{"compound": "amorphous In-Ga-Zn-O (In:Ga:Zn = 2:1:2)", "system": "O atom (bonded to 1 In and 3 Zn; 2.78 Å from the defect) at interstitial H (charge -1; as H on metal; nearest metals Zn at 1.7 Å, Zn at 1.7 Å, In at 2.7 Å, In at 3.2 Å and Zn at 3.4 Å)", "method": "HSE06 on r2SCAN geometries", "remark": "such values missed their lab check; a learned potential made the glass; usually not the lowest form at this charge; the sign means little, as η is near 1", "quadrupole coupling C_Q of ¹⁷O [MHz]": -2.44}
{"compound": "Ga2O3 (amorphous)", "system": "O atom (bonded to 3 Ga at 1.83 to 1.92 Å), quenched structure 2, no defects", "method": "LAK on r2SCAN geometries", "remark": "such values missed their lab check; a learned potential made the glass", "quadrupole coupling C_Q of ¹⁷O [MHz]": 4.87}
{"compound": "low-density a-InGaZnO4 (ρ = 5.53 g/cm³)", "system": "O atom (bonded to 2 In and 1 Zn; 3.94 Å from the defect) at interstitial H (charge +1; as a hydroxyl; nearest metals Zn at 2.5 Å, Ga at 2.7 Å, In at 2.8 Å, Zn at 2.9 Å and Zn at 3.0 Å)", "method": "r2SCAN meta-GGA", "remark": "such values missed their lab check; a learned potential made the glass", "quadrupole coupling C_Q of ¹⁷O [MHz]": 5.02, "field-gradient asymmetry η": 0.40}
{"compound": "amorphous In-Ga-Zn-O (In:Ga:Zn = 1:1:2)", "system": "O atom (bonded to 1 In, 1 Ga and 1 Zn; to 1 In, 1 Ga and 2 Zn without the defect; 1.81 Å from the defect) at an O vacancy holding two H (charge +2; as one H on metal and a hydroxyl; the missing O was bonded to 1 In, 1 Ga and 2 Zn; nearest metals In at 2.0 Å, Zn at 2.2 Å, Zn at 2.4 Å, Ga at 2.6 Å and Zn at 3.5 Å)", "method": "r2SCAN meta-GGA", "remark": "such values missed their lab check; a learned potential made the glass; includes a lasting rearrangement of the glass", "quadrupole coupling C_Q of ¹⁷O [MHz]": 3.19, "field-gradient asymmetry η": 0.66}
{"compound": "amorphous In-Ga-Zn-O (In:Ga:Zn = 1:3:2)", "system": "O atom (bonded to 1 In and 2 Ga; 3.36 Å from the defect) at interstitial H (charge -1; as a hydroxyl; nearest metals Zn at 2.5 Å, In at 2.7 Å, Ga at 2.8 Å, In at 2.8 Å and In at 3.0 Å)", "method": "HSE06 on r2SCAN geometries", "remark": "such values missed their lab check; a learned potential made the glass; metals trap two of the electrons, and in HSE06 such forms are almost never as stable as charge +1; includes a lasting rearrangement of the glass", "quadrupole coupling C_Q of ¹⁷O [MHz]": 4.70}
{"compound": "amorphous In-Ga-Zn oxide (In:Ga:Zn = 1:2:1)", "system": "O atom (bonded to 1 In, 2 Ga and 1 Zn; to 1 In and 2 Ga without the defect; 3.07 Å from the defect) at an O vacancy (charge 0; the missing O was bonded to 1 In and 2 Ga; nearest metals In at 1.6 Å, Ga at 1.7 Å, Ga at 2.1 Å, Ga at 3.5 Å and Ga at 3.7 Å)", "method": "r2SCAN meta-GGA", "remark": "such values missed their lab check; a learned potential made the glass", "quadrupole coupling C_Q of ¹⁷O [MHz]": 3.30, "field-gradient asymmetry η": 0.76}
{"compound": "amorphous In-Ga-Zn-O (In:Ga:Zn = 10:1:1)", "system": "O atom (bonded to 4 In; to 3 In without the defect; 2.57 Å from the defect) at interstitial H (charge -1; as H on metal; nearest metals In at 1.9 Å, In at 2.3 Å, In at 2.9 Å, Ga at 3.1 Å and Ga at 3.4 Å)", "method": "HSE06 on r2SCAN geometries", "remark": "such values missed their lab check; a learned potential made the glass; usually not the lowest form at this charge; the sign means little, as η is near 1", "quadrupole coupling C_Q of ¹⁷O [MHz]": -1.39}
{"compound": "amorphous In-Ga-Zn-O (In:Ga:Zn = 4:1:1)", "system": "O atom (bonded to 2 In and 1 Ga; 3.12 Å from the defect) at interstitial H (charge -1; as a hydroxyl; nearest metals Zn at 2.3 Å, Ga at 2.5 Å, In at 2.5 Å, Zn at 2.7 Å and Ga at 2.8 Å)", "method": "LAK on r2SCAN geometries", "remark": "such values missed their lab check; a learned potential made the glass; it may ionize in a larger cell; metals trap two of the electrons, and in HSE06 such forms are almost never as stable as charge +1", "quadrupole coupling C_Q of ¹⁷O [MHz]": 3.60}
{"compound": "amorphous In-Ga-Zn-O (In:Ga:Zn = 4:2:3)", "system": "O atom (bonded to 1 Ga and 2 Zn; 3.87 Å from the defect) at interstitial H (charge -1; as H on metal; nearest metals Ga at 1.8 Å, In at 1.8 Å, Zn at 2.5 Å, In at 2.8 Å and Ga at 2.8 Å)", "method": "LAK on r2SCAN geometries", "remark": "such values missed their lab check; a learned potential made the glass; usually not the lowest form at this charge", "quadrupole coupling C_Q of ¹⁷O [MHz]": 4.67}
{"compound": "amorphous In2O3", "system": "O atom (bonded to 4 In at 2.16 to 2.34 Å), defect-free, quenched sample 3", "method": "r2SCAN meta-GGA", "remark": "such values missed their lab check; a learned potential made the glass", "quadrupole coupling C_Q of ¹⁷O [MHz]": 2.33, "field-gradient asymmetry η": 0.72}
{"compound": "amorphous In-Ga-Zn-O (In:Ga:Zn = 5:1:3)", "system": "O atom (bonded to 1 In, 1 Ga and 2 Zn at 1.83 to 2.31 Å), quenched structure 4, no defects", "method": "HSE06 on r2SCAN geometries", "remark": "such values missed their lab check; a learned potential made the glass", "quadrupole coupling C_Q of ¹⁷O [MHz]": 2.62}
{"compound": "amorphous Ga-Zn oxide (Ga:Zn = 2:1)", "system": "O atom (bonded to 3 Ga; 2.88 Å from the defect) at an O vacancy holding one H (charge +1; as H on metal; the missing O was bonded to 2 Ga and 2 Zn; nearest metals Ga at 1.8 Å, Zn at 2.1 Å, Ga at 2.4 Å, Zn at 2.6 Å and Ga at 3.4 Å)", "method": "HSE06 on r2SCAN geometries", "remark": "such values missed their lab check; a learned potential made the glass", "quadrupole coupling C_Q of ¹⁷O [MHz]": 6.35}
{"compound": "amorphous In-Ga-Zn oxide (In:Ga:Zn = 1:3:6)", "system": "O atom (bonded to 1 Ga and 2 Zn; 3.47 Å from the defect) at interstitial H (charge +1; as a hydroxyl; nearest metals Zn at 2.2 Å, Zn at 2.4 Å, Zn at 2.4 Å, Ga at 2.6 Å and Zn at 2.8 Å)", "method": "r2SCAN meta-GGA", "remark": "such values missed their lab check; a learned potential made the glass; includes a lasting rearrangement of the glass", "quadrupole coupling C_Q of ¹⁷O [MHz]": 5.40, "field-gradient asymmetry η": 0.32}
{"compound": "amorphous In-Ga mixed oxide with a molar In-to-Ga ratio of 3:1", "system": "O atom (bonded to 1 In and 2 Ga at 1.84 to 2.29 Å), quenched structure 4, no defects", "method": "HSE06 on r2SCAN geometries", "remark": "such values missed their lab check; a learned potential made the glass", "quadrupole coupling C_Q of ¹⁷O [MHz]": 5.96}
{"compound": "amorphous Ga-Zn mixed oxide with a molar Ga-to-Zn ratio of 5:1", "system": "O atom (bonded to 2 Ga and 1 Zn; 3.87 Å from the defect) at an O vacancy (charge 0; the missing O was bonded to 3 Ga; nearest metals Ga at 1.6 Å, Ga at 1.6 Å, Ga at 2.3 Å, Ga at 3.3 Å and Ga at 3.7 Å)", "method": "LAK on r2SCAN geometries", "remark": "such values missed their lab check; a learned potential made the glass", "quadrupole coupling C_Q of ¹⁷O [MHz]": 3.88}